Computed values

Compound & Space group & System & expt. & Theory & Remark & Result \\
\hline
ordered Cd0.5Hg0.5Te & No. 31 & - & - & r²SCAN & - & highest Gamma-point phonon wavenumber of the calculated cell 148.7 cm^-1; formation energy referenced to the P42/mnm phases of CdTe and HgTe 4.125 meV per atom \\
ordered Ba2Si0.5Ge0.5S2Se2 & No. 6 & - & - & r2SCAN+D3(BJ)-ATM & - & mean atomic volume 28.8 Å³/atom \\
Ti2V3CN4 & No. 187 & - & - & PBEsol+DMFT & - & largest lasting magnetic moment of any d shell in the paramagnetic regime 0.196 Bohr magnetons; largest instantaneous d-shell magnetic moment 1.675 Bohr magnetons; mass enhancement m*/m 1.230 \\
Au2ZnGeTe4 & I-4 & on the lattice of Ag2ZnGeTe4 & - & HISS+SOC & doubtful: the gap is so narrow that the bands may be crossed or inverted & calculated lowest direct band-gap energy E_dir 0.023 eV \\
CoMoF6 & No. 148 & - & - & HSE & not the ground state & formation energy from the elements -2.60 eV per atom \\
Ti3MoRu4 & Pmmm & - & - & GGA-PBEsol & - & θD from elastic constants 430.6 K \\
InAlTe2 & C2/m & - & - & HSE & - & mean atomic volume 28.7 Å³/atom \\
Rb2NaTlI4 & No. 10 & - & - & DSH+SOC & - & calculated bandgap energy 5.00 eV \\
SiGe & P21 & - & - & LDA & - & mean atomic volume 18.6 Å³/atom \\
TiMoS3Se & No. 156 & - & - & HSE06+D3(BJ) & - & N(E) within ~0.2 eV of EF 0.180 states/eV per atom \\
MnGaGe & No. 129 & +2.25% shear strain between [110] and [001] & - & GGA-PBEsol & without LO-TO splitting & highest phonon wavenumber at q = 0 (without LO–TO splitting) 278 cm^-1 \\
VCuAu2 & No. 119 & - & - & MACE-MPA-0 (machine-learned potential) & not the ground state & incompressibility 133 GPa \\
Sc4GaAs5 & Imm2 & - & - & optB88-vdW & - & harmonic mean of the directional hole effective masses 1.073 m₀ \\
Zn4NiAu & P4/mmm & on the lattice of Pt4NiAu & - & GGA-PBEsol & without LO-TO splitting & highest phonon wavenumber at q = 0 (without LO–TO splitting) 205 cm^-1 \\
ScCoFeGe2 & No. 119 & -1.5% biaxial strain in the (001) plane & - & MACE-MPA-0 (machine-learned potential) & - & mean atomic volume 14.7 Å³/atom \\
ordered Cs2NaP0.5As0.5 & No. 187 & - & - & r2SCANh & - & mean atomic volume 39.8 Å³/atom \\
HfZrB4 & Pmmm & - & - & AM05 & - & N(E) within ~0.2 eV of EF 0.093 states/eV per atom \\
VPd2Al & No. 225 & - & - & HSE & not the ground state & formation energy from the elements -0.76 eV per atom \\
Zn6SeTe5 & No. 115 & - & - & Stillinger-Weber (force field) & - & mean atomic volume 27.4 Å³/atom \\
ordered Mg0.25Hg0.75S0.5Se0.5 & No. 160 & - & - & TASK & - & N(E) within ~0.2 eV of EF 0.357 states/eV per atom \\
CaS & No. 194 & -1% uniaxial strain along [11-20] & unstrained CaS (Fm-3m): band gap 4.4 eV (indirect) & HSE & - & calculated bandgap energy 3.60 eV \\
WC-type RuB & - & +2.4% biaxial strain in the (11-20) plane & - & r²SCAN & - & lowest Γ-point phonon frequency excluding acoustic modes (imaginary reported as negative) 481.6 cm^-1 \\
In4PSb3 & R3m & -1.5% biaxial strain in the (0001) plane & - & optB86b-vdW & - & N(E) within ~0.2 eV of EF 0.051 states/eV per atom \\
Sn2GaO & No. 160 & - & - & r²SCAN & - & calculated bandgap energy 0.00 eV \\